| compound | case | method | remark | result |
|---|---|---|---|---|
| Ru(0001) with a quarter monolayer of atomic oxygen adsorbed at hcp hollows in a (2×2) arrangement | surface Ru atom (bonded to 9 Ru, and to Ge of the adsorbate; 1.2 Å below the adsorbate-free surface's top heavy atom) beside reacted GeCl4 (split into Cl2Ge (on O and Ru) and 2 × Cl (on Ru)), coverage 0.99 per nm² | RPBE ΔSCF on r2SCAN+rVV10 geometries | its lab check passed, but had no case like this; other products may be lower | core-level Ru 3d5/2 binding energy (from the Fermi level, calibrated to one measured line) 279.76 eV; core-level Ru 3d5/2 binding-energy shift (relative to the substrate's own line) -0.23 eV |
| clean RuAl(110) surface | surface Ru atom (bonded to 6 Al and 4 Ru, and to O and C of the adsorbate; 0.1 Å above the adsorbate-free surface's top heavy atom; one of 2 alike) beside reacted tricarbonyl(2,3-dimethylbutadiene)ruthenium (split into C8H10O2Ru (on Al and Ru) and CO (on Ru)), coverage 1.00 per nm² | RPBE ΔSCF on r2SCAN+rVV10 geometries | its lab check passed, but had no case like this; its calibration, in a metal, may not carry over; other products may be lower | core-level Ru 3d5/2 binding energy (from the Fermi level, calibrated to one measured line) 278.90 eV |